First-principles data

PBE run on MgCd2ZnTe4 [Cm], +1% uniaxial strain along [001] finished: volume = 34.2 Å³ per atom
MACE-MPA-0 (machine-learned potential) run on CdBe3S2Se2 [P3m1, #156], under an applied pressure of 8 GPa finished: volume = 16.6 Å³ per atom